Calculated properties

- 4H-SiC (P63mc), Er on Si's site, 4H polytype, quasi-cubic (k) Si site, charge -1, no free-carrier scattering, 1e20 defects/cm³, averaged over directions: HSE06 (partly with r2SCAN force constants) + T-matrix and Boltzmann transport (remark: the same calculation in r2SCAN missed its lab check on dopants that give free carriers; from a small supercell, whose images affect the defect strongly) lattice thermal conductivity κL at 300 K in the mass-only approximation for defect scattering 153 W m-1 K-1